DFT results

Si(100)-(2×1), with one OH and one H on each dimer, and every OH on the same side of the row, reaction Ru(tmm)(CO)3 → Ru(tmm)(CO)2* + CO (Ru(tmm)(CO)3 = tricarbonyl(trimethylenemethane)ruthenium), 1.18 nm² cell, gas at 10 Pa
functional: transition-state theory on ωB97M-V//r²SCAN+rVV10
remark: r2SCAN+rVV10 missed its lab check on sticking probabilities
log10 of the net rate per site in s⁻¹ at 150 °C, ignoring competing reactions: -14.1
log10 of the net rate per site in s⁻¹ at 250 °C, ignoring competing reactions: -11.5
log10 of the net rate per site in s⁻¹ at 350 °C, ignoring competing reactions: -9.7
log10 of the net rate per site in s⁻¹ at 450 °C, ignoring competing reactions: -8.4

(110)-oriented Mo with a (2×1) superstructure of O in threefold hollows (one O per two surface Mo atoms), reaction [C4H9S]* + Hf(NMe2)4 → NMe2* + [C4H9S]Hf(NMe2)3 (Hf(NMe2)4 = tetrakis(dimethylamido)hafnium) at a full inhibitor layer of butanethiol (bound by BuSH → C4H9S* + ½ H2; 5.0 per nm²), less one molecule per cell,, 1.82 nm² surface unit cell, gas-phase pressure of 10 Pa
functional: transition-state theory on rev-vdW-DF2//r²SCAN+rVV10
remark: not checked against measurements; a higher saddle may lie on the way; an inhibitor lifts off the surface, over an unknown barrier; from a constrained structure, not a true saddle; the reference layer relaxed to a lower form; the separated products may be too high; with estimated vibrations
log10 of the net rate per site in s⁻¹ at 150 °C, ignoring competing reactions: -40.8
log10 of the net rate per site in s⁻¹ at 250 °C, ignoring competing reactions: -34.4
log10 of the net rate per site in s⁻¹ at 350 °C, ignoring competing reactions: -30.1